DFT results

Ta2VF12 in P-1 by r²SCAN+U+rVV10 -> cV(298 K) 0.473 kJ/(kg K)
α-GeTe in R3m, negative charge carriers (e⁻) by r²SCAN + spin-orbit coupling (remark: The undoped crystal's own electrons and holes change the coefficient by 10 μV/K or more up to 10¹⁸ per cm³ at 600 K and up to 10¹⁹ at 900 K, and the second set's often at heavier doping and lower temperature too. Those values hang on the gap, and on giving electrons and holes the same relaxation time. r2SCAN usually makes a gap too narrow. HSE06 gives these bands a gap of 0.61 eV) -> peak τ-scaled power factor σS²/τ at 300 K under the constraint abs(S) ≥ 100 μV K⁻¹ 13 ×10¹⁰ W/(m K² s)
D1a MoNi4, at a temperature of 600 K by DFT-r2SCAN -> cubic anharmonicity of the forces at classical thermal amplitudes as a percentage of the harmonic term 21, Γ_4ph as a percentage of Γ_total for heat-carrying phonons 20, tunnelling contribution as a percentage of thermal conductivity 4
Cu2MgGeSe4 in I-42m by DFT-r2SCAN -> rms vibrational amplitude of copper along a single axis at T = 298 K 0.136 Å, rms vibrational amplitude of magnesium along a single axis at T = 298 K 0.123 Å, rms vibrational amplitude of germanium along a single axis at T = 298 K 0.096 Å, rms vibrational amplitude of selenium along a single axis at T = 298 K 0.105 Å
La3Si2O8Cl in C2/c, at a temperature of 600 K by DFT-r2SCAN -> lattice contribution to the thermal conductivity parallel to a 1.0 W/mK, b-direction phonon thermal conductivity kph 0.97 W/mK, lattice thermal conductivity κl in the c direction 1.3 W/mK
LiTiP2O7 in P21 by r²SCAN+U (remark: without LO-TO splitting) -> top zone-centre optical mode 1218 1/cm
LiLaO2 in P21/c by DFT-r2SCAN -> first moment of the normalized lithium partial phonon density of states 404 1/cm, first moment of the normalized lanthanum partial phonon density of states 140 1/cm, first moment of the normalized oxygen partial phonon density of states 334 1/cm
ordered CdSnSb0.5As1.5 in C2, hole transport by r²SCAN + spin-orbit coupling (remark: The undoped crystal's own electrons and holes change the coefficient by 10 μV/K or more up to 10¹⁹ per cm³ at 300 K, up to 10¹⁹ at 600 K and up to 10²⁰ at 900 K, and the second set's often at heavier doping and lower temperature too. Those values, of which some even have their sign reversed, hang on the gap, and on giving electrons and holes the same relaxation time. r2SCAN usually makes a gap too narrow. HSE06 gives these bands a gap of 0.11 eV) -> S (300 K, doping 1e+18 cm⁻³) -1 μV K⁻¹, S (300 K, doping 1e+19 cm⁻³) 188 μV K⁻¹, S (300 K, doping 1e+20 cm⁻³) 93 μV K⁻¹, S (300 K, doping 1e+21 cm⁻³) 35 μV K⁻¹